{"compound": "surface reaction SiClF2* → SiClF* + F* on the Si-terminated PtSi(011) surface (axes b < a < c)", "method": "rev-vdW-DF2", "remark": "not checked against measurements", "ΔE of reaction with adsorbates at infinite separation [eV]": -0.20}
{"compound": "Cu2O(100) with 5.6 bridging OH/nm² (model of native copper oxide)", "system": "reaction HfCl4 → HfCl3* + Cl* (with one of the surface's OH pulled off it and onto the Hf), lateral cell area: 1.43 nm²", "method": "HSE06-D3(BJ)//r2SCAN+rVV10", "remark": "not checked against measurements", "reaction energy before product desorption, relative to the separated reactants [eV]": -2.18}
{"compound": "the reaction CH3CHCH* → CH3CCH* + H* on Ru/Si-terminated CsCl-type RuSi(110)", "method": "rev-vdW-DF2", "remark": "not checked against measurements", "ΔE of reaction with adsorbates at infinite separation [eV]": 0.48}
{"compound": "MoO(NH2)Cl2* + H* → MoO(NH2)Cl* + HCl* on the Mo/N-terminated β-Mo2N(001) surface", "method": "rev-vdW-DF2", "remark": "this method puts whole depositions too far uphill", "ΔE of reaction with adsorbates at infinite separation [eV]": 2.27}
{"compound": "the reaction cyclo[C(CHCH)CH(O)CHCHCHCH]* + O* → cyclo[C(CHC)CH(O)CHCHCHCH]* + OH* on Ru(10-15)", "method": "optB88-vdW//rev-vdW-DF2", "remark": "not checked against measurements", "ΔE of reaction with adsorbates at infinite separation [eV]": -0.44}
{"compound": "dissociation of adsorbed MoOCl2 into adsorbed MoCl2 and O on Mo(111)", "method": "optB88-vdW//rev-vdW-DF2", "remark": "this method puts whole depositions too far uphill", "ΔE of reaction with adsorbates at infinite separation [eV]": 0.02}
{"compound": "amorphous HfO2 surface bearing 6.7 OH groups per nm²", "system": "reaction Hf(NMe2)4 → HfC8H24N4(H)* (in which the surface's O-H bond parts, with what it took from the surface in brackets; Hf(NMe2)4 = tetrakis(dimethylamido)hafnium) at a full inhibitor layer of aniline (bound by aniline + OH* → C6H6N* + H2O; 4.2 per nm²), lateral cell area: 1.19 nm²", "method": "rev-vdW-DF2//r2SCAN+rVV10", "remark": "not checked against measurements; a product has no bond to the surface, and might desorb; one patch of a glass that a learned potential made", "reaction energy before product desorption, relative to the separated reactants [eV]": -0.40}
{"compound": "the reaction SiCl2SiCl3* → SiCl3* + SiCl2* on Si-terminated tetragonal MoSi2(112) precovered with 3.2 CH per nm²", "system": "1.24 nm² cell", "method": "optB88-vdW//rev-vdW-DF2", "remark": "not checked against measurements; the surface itself rearranges", "ΔE of reaction with adsorbates at infinite separation [eV]": -0.77}